DFT results

At the r2SCAN+rVV10 level, a C atom (in CH3; bonded to 3 H, and to 3 Mo of the surface) of reacted AlMe2(OiPr) (split into C4H10AlO (on Mo) and CH3 (on Mo)) on clean Mo(110) surface (surface coverage 0.89 nm⁻²) (remark: other products may be lower) shows a shortest C–H bond of 1.11 angstrom, a d_max(C–H) of 1.12 angstrom, a min. C-Mo bond length (to surface) of 2.29 angstrom, a max. C-Mo bond length (adsorbate-substrate) of 2.44 angstrom and a vertical distance above the highest heavy atom of the adsorbate-free surface of 1.8 angstrom.
At the r2SCAN+rVV10 level, a C atom (bonded to 2 H, O and C; one of 4 alike) of intact adsorbed Ti(OEt)4 on α-cristobalite SiO2(101) surface with 4.9 single silanol groups per nm² (surface coverage 0.61 nm⁻²) shows a shortest C–H bond of 1.09 angstrom, a d_max(C–H) of 1.10 angstrom, a carbon–oxygen bond length of 1.43 angstrom, a length of the C–C bond of 1.51 angstrom and a vertical distance above the highest heavy atom of the adsorbate-free surface of 1.0 angstrom.
At the r2SCAN+rVV10 level, a C atom (in C4H12NSi; bonded to 3 H and N; one of 2 alike) of the adsorbed product of the step O-H* + SiMe2(NMe2)2 → O-SiMe2(NMe2)* + HNMe2 on α-Al2O3 (0001) (hydroxylated, bridging OH: 15.3 nm⁻²) (surface coverage 0.73 nm⁻²) (remark: the product may have lower forms) shows a shortest C–H bond of 1.09 angstrom, a d_max(C–H) of 1.10 angstrom, a carbon–nitrogen bond length of 1.46 angstrom and a vertical distance above the highest heavy atom of the adsorbate-free surface of 2.9 angstrom.
At the r2SCAN+rVV10 level, a C atom (bonded to 2 H and 2 C; C-C 1.51 to 1.52 Å) of intact adsorbed BuSH on bare Ir(111) (coverage 0.98 per nm²) shows a shortest C–H bond of 1.10 angstrom, a d_max(C–H) of 1.11 angstrom and a vertical distance above the highest heavy atom of the adsorbate-free surface of 3.3 angstrom.
According to r2SCAN+rVV10, a C atom (in C6H15HfN2; bonded to 3 H and N; one of 2 alike) of the adsorbed product of the step O-Hf(NEtMe)3* → O-Hf(NEtMe)(NMeCHMe)* + HNEtMe (earlier: Hf(NEtMe)4 binds at O-H and loses NEtMe as HNEtMe) on monoclinic HfO2(-111) hydroxylated to 2.3 bridged and 2.3 terminal OH groups/nm² (surface coverage 0.76 nm⁻²) (remark: the product may have lower forms) has a shortest C–H bond of 1.09 angstrom, a d_max(C–H) of 1.10 angstrom, a carbon–nitrogen bond length of 1.47 angstrom and a vertical distance above the highest heavy atom of the adsorbate-free surface of 1.7 angstrom.
At the r2SCAN+rVV10 level, a C atom (bonded to 2 H and 2 C) of intact adsorbed EtCOOH on clean RuAl(110) surface (surface coverage 1.00 nm⁻²) shows a shortest C–H bond of 1.09 angstrom, a d_max(C–H) of 1.10 angstrom, a length of the shortest carbon–carbon bond of 1.51 angstrom, a maximum bond distance r_max(C–C) of 1.52 angstrom and a vertical distance above the highest heavy atom of the adsorbate-free surface of 3.3 angstrom.
According to r2SCAN+rVV10, a C atom (bonded to 3 H and N; one of 2 alike) of intact adsorbed SiMe3(NMe2) on clean Cu(111) surface (surface coverage 1.14 nm⁻²) has a shortest C–H bond of 1.09 angstrom, a d_max(C–H) of 1.10 angstrom, a carbon–nitrogen bond length of 1.48 angstrom and a vertical distance above the highest heavy atom of the adsorbate-free surface of 2.9 angstrom.
At the r2SCAN+rVV10 level, a C atom (in C4H10Ga; bonded to 3 H and C; one of 2 alike) of reacted GaEt3 (split into C4H10Ga (on O) and C2H5 (on Ga)) on pristine am-InGaZnO4 surface (surface coverage 0.86 nm⁻²) (remark: one small patch, and a learned potential made the glass; other products may be lower) shows a shortest C–H bond of 1.09 angstrom, a d_max(C–H) of 1.10 angstrom, a length of the C–C bond of 1.53 angstrom and a vertical distance above the highest heavy atom of the adsorbate-free surface of 1.1 angstrom.
At the r2SCAN+rVV10 level, a C atom (in C4H10NSi; bonded to 2 H and C, and to 2 Ru of the surface) of reacted SiH3(NEt2) (split into C4H10NSi (on Ru) and 3 × H (on Ru)) on clean Ru(0001) surface (surface coverage 0.99 nm⁻²) (remark: other products may be lower) shows a shortest C–H bond of 1.10 angstrom, a d_max(C–H) of 1.16 angstrom, a length of the C–C bond of 1.52 angstrom, a min. C-Ru bond length (to surface) of 2.16 angstrom, a max. C-Ru bond length (adsorbate-substrate) of 2.36 angstrom and a vertical distance above the highest heavy atom of the adsorbate-free surface of 1.9 angstrom.
According to r2SCAN+rVV10, a C atom (in C12H15Ru; bonded to 2 H and 2 C; one of 2 alike) of reacted (benzene)(1,3-cyclohexadiene)ruthenium (turned into C12H15Ru (with H from the slab, on Si)) on H:Si0.5Ge0.5(100)-(2×1) with both atoms of every dimer singly H-terminated (surface coverage 0.82 nm⁻²) (remark: one random arrangement of the alloy; other products may be lower) has a shortest C–H bond of 1.09 angstrom, a d_max(C–H) of 1.10 angstrom, a length of the shortest carbon–carbon bond of 1.51 angstrom, a maximum bond distance r_max(C–C) of 1.54 angstrom and a vertical distance above the highest heavy atom of the adsorbate-free surface of 3.4 angstrom.
At the r2SCAN+rVV10 level, a C atom (bonded to 3 H and C; one of 9 alike) of gaseous tris(tert-butyl)gallium (Ga(tBu)3) (free molecule) shows a shortest C–H bond of 1.09 angstrom, a d_max(C–H) of 1.10 angstrom and a length of the C–C bond of 1.53 angstrom.
According to r2SCAN+rVV10, a C atom (in C2H5; bonded to 3 H and C) of reacted GaEt3 (split into C4H10Ga (on Co) and C2H5 (on Co)) on clean Co(0001) surface (surface coverage 1.19 nm⁻²) (remark: other products may be lower) has a shortest C–H bond of 1.09 angstrom, a d_max(C–H) of 1.10 angstrom, a length of the C–C bond of 1.54 angstrom and a vertical distance above the highest heavy atom of the adsorbate-free surface of 2.8 angstrom.
According to r2SCAN+rVV10, a C atom (bonded to 3 H and C; C-C 1.51 Å) of intact adsorbed acetone on clean W(110) surface (surface coverage 0.88 nm⁻²) has a shortest C–H bond of 1.09 angstrom, a d_max(C–H) of 1.10 angstrom and a vertical distance above the highest heavy atom of the adsorbate-free surface of 3.2 angstrom.
At the r2SCAN+rVV10 level, a C atom (bonded to 3 H and N; one of 6 alike) of intact adsorbed SiH(NMe2)3 on clean NiSi(010) (Pnma setting, b the shortest axis) (surface coverage 0.89 nm⁻²) (remark: the thin slab distorts; the surface is metastable, as it has a lower form; at best metastable, as a reacted form is lower) shows a shortest C–H bond of 1.09 angstrom, a d_max(C–H) of 1.10 angstrom, a carbon–nitrogen bond length of 1.45 angstrom and a vertical distance above the highest heavy atom of the adsorbate-free surface of 4.9 angstrom.
According to r2SCAN+rVV10, a C atom (bonded to 3 H and Al; one of 2 alike) of intact adsorbed AlMe2Cl on clean NiAl(110) surface (surface coverage 1.08 nm⁻²) has a shortest C–H bond of 1.09 angstrom, a d_max(C–H) of 1.10 angstrom, a carbon–aluminum bond length of 1.96 angstrom and a vertical distance above the highest heavy atom of the adsorbate-free surface of 3.3 angstrom.
According to r2SCAN+rVV10, a C atom (bonded to 3 H and N; C-N 1.50 Å; one of 4 alike) of intact adsorbed SiH(NMe2)3 on clean AlN(10-10) surface (surface coverage 1.08 nm⁻²) (remark: at best metastable, as a reacted form is lower) has a shortest C–H bond of 1.09 angstrom, a d_max(C–H) of 1.10 angstrom and a vertical distance above the highest heavy atom of the adsorbate-free surface of 2.4 angstrom.